Q: What does hybrid DFT (HSE06) give for tetragonal Ba2FeNbO6 (BFN) (space group P4/mmm, no. 123) (input structure: Amm2 (No. 38))?
A: The total magnetic moment per atom is 0.5 Bohr magnetons per atom.

Q: What does DFT (PBEsol) give for triclinic CuV2O6 (copper metavanadate) (space group P-1, no. 2) (+1.5% biaxial strain parallel to (010), zero out-of-plane strain)?
A: The total magnetic moment per atom is 0.1 Bohr magnetons per atom.

Task: estimate the DFT (r2SCAN) result for tetragonal FeSnVO6 (space group P42nm, no. 102).
Answer: total magnetic moment per atom 0.0 Bohr magnetons per atom

Q: What does DFT (PBEsol) give for tetragonal Cu2CoMnO4 (space group I-4m2, no. 119)?
A: The total magnetic moment per atom is 0.6 Bohr magnetons per atom.